Simulation summary

Formula  System  Method  Remark  Result
a-TiO2 at 4.1 OH nm⁻² with surface-bound O-Ru(C6H6)(chd·H)* from the Ru(C6H6)(chd) + O-H* step that moves H onto chd  H2 adsorbed, in-plane cell area 1.46 nm², pressure of the gas 10 Pa  transition-state theory on rev-vdW-DF2//r²SCAN+rVV10  not checked against measurements; one patch of a glass that a learned potential made  log10 of the fractional coverage of physisorbed or chemisorbed intact molecules in equilibrium with the gas at 250 °C, not counting reactions -7.7
a-HfO2 slab with 6.7 surface OH per nm²  HfCl4 adsorbed on a full inhibitor layer of HCOOH (bound by HCOOH + OH* → CHO2* + H2O; 6.7 per nm²), in-plane cell area 1.19 nm², pressure of the gas 10 Pa  transition-state theory on r²SCAN+rVV10  not checked against measurements; one patch of a glass that a learned potential made; with estimated vibrations  log10 of the fractional coverage of physisorbed or chemisorbed intact molecules in equilibrium with the gas at 250 °C, not counting reactions -3.2
disordered RuO2 on Ru(0001) with an OH density of 3.8 nm⁻² (ruthenium native-oxide model)  dicarbonyl(cyclopentadienyl)(ethyl)ruthenium adsorbed, in-plane cell area 1.57 nm², pressure of the gas 10 Pa  transition-state theory on r²SCAN+rVV10  not checked against measurements; one patch of a glass that a learned potential made  log10 of the fractional coverage of physisorbed or chemisorbed intact molecules in equilibrium with the gas at 250 °C, not counting reactions -4.1
Si(110), with one H on each top Si atom  tricarbonyl(2,3-dimethylbutadiene)ruthenium adsorbed, 1.25 nm² cell, gas at 10 Pa  transition-state theory on r²SCAN+rVV10  not checked against measurements  log10 of the fractional coverage of physisorbed or chemisorbed intact molecules in equilibrium with the gas at 250 °C, not counting reactions -10.2
a-Al2O3 slab with 7.2 surface OH per nm²  MoCl5 adsorbed on a full inhibitor layer of trimethoxy(phenyl)silane (bound by SiPh(OMe)3 + H* → SiC8H11O2* + CH4O; 1.8 per nm²), less one molecule per cell,, in-plane cell area 1.11 nm², pressure of the gas 10 Pa  transition-state theory on optB88-vdW//r²SCAN+rVV10  not checked against measurements; one patch of a glass that a learned potential made; the slab has a lower form; with estimated vibrations  log10 of the fractional coverage of physisorbed or chemisorbed intact molecules in equilibrium with the gas at 400 °C, not counting reactions -1.3
Ru (0001), bare  H2 adsorbed on a full inhibitor layer of methanethiol (bound by MeSH → CH3S* + ½ H2; 6.3 per nm²), in-plane cell area 1.57 nm², pressure of the gas 10 Pa  transition-state theory on optB88-vdW//r²SCAN+rVV10  r2SCAN+rVV10 missed its lab check on layers' densities and losses  log10 of the fractional coverage of physisorbed or chemisorbed intact molecules in equilibrium with the gas at 250 °C, not counting reactions -9.4
a-SiO2 slab with 4.1 surface OH per nm²  H2O adsorbed on a full inhibitor layer of butyltrihydroxysilane (bound by Si(nBu)(OH)3 + H* → SiC4H11O2* + H2O; 2.8 per nm²), in-plane cell area 1.45 nm², pressure of the gas 10 Pa  transition-state theory on r²SCAN+rVV10  this method missed its lab check on layers' densities and losses; one patch of a glass that a learned potential made; the slab has a lower form  log10 of the fractional coverage of physisorbed or chemisorbed intact molecules in equilibrium with the gas at 250 °C, not counting reactions -4.4
bare TiN(100) surface  bis(ethylcyclopentadienyl)ruthenium adsorbed on a full inhibitor layer of phenylphosphonic acid (bound by PhPO3H2 → PC6H6O3* + ½ H2; 4.5 per nm²), less one molecule per cell,, in-plane cell area 1.78 nm², pressure of the gas 10 Pa  transition-state theory on r²SCAN+rVV10  not checked against measurements; with estimated vibrations  log10 of the fractional coverage of physisorbed or chemisorbed intact molecules in equilibrium with the gas at 250 °C, not counting reactions -8.3
amorphous MoO3 with 4.1 OH per nm² (a model of molybdenum's native oxide)  tricarbonyl(trimethylenemethane)ruthenium adsorbed on a full inhibitor layer of pyridine (bound by pyridine → C5H4N* + H*; 2.0 per nm²), less one molecule per cell,, 1.46 nm² cell, gas at 10 Pa  transition-state theory on rev-vdW-DF2//r²SCAN+rVV10  not checked against measurements; one patch of a glass that a learned potential made; with estimated vibrations  log10 of the fractional coverage of physisorbed or chemisorbed intact molecules in equilibrium with the gas at 250 °C, not counting reactions -8.1
Cu (111), bare  bis(cyclopentadienyl)dimethylhafnium adsorbed on a full inhibitor layer of 3-hexyne (bound by hexyne → C6H9* + ½ H2; 2.7 per nm²), less one molecule per cell,, in-plane cell area 1.48 nm², pressure of the gas 10 Pa  transition-state theory on r²SCAN+rVV10  not checked against measurements; with estimated vibrations  log10 of the fractional coverage of physisorbed or chemisorbed intact molecules in equilibrium with the gas at 250 °C, not counting reactions -5.2
W (110), bare  (diisopropylamino)silane adsorbed on a full inhibitor layer of butanethiol (bound by BuSH → C4H9S* + ½ H2; 6.1 per nm²), in-plane cell area 1.48 nm², pressure of the gas 10 Pa  transition-state theory on optB88-vdW//r²SCAN+rVV10  not checked against measurements; with estimated vibrations  log10 of the fractional coverage of physisorbed or chemisorbed intact molecules in equilibrium with the gas at 250 °C, not counting reactions -9.3
bare Pt(111)  tricarbonyl(trimethylenemethane)ruthenium adsorbed on a full inhibitor layer of butanal (bound by butanal → C4H7O* + ½ H2; 5.4 per nm²), 1.67 nm² cell, gas at 10 Pa  transition-state theory on rev-vdW-DF2//r²SCAN+rVV10  not checked against measurements; the reference layer relaxed to a lower form; with estimated vibrations  log10 of the fractional coverage of physisorbed or chemisorbed intact molecules in equilibrium with the gas at 250 °C, not counting reactions -11.2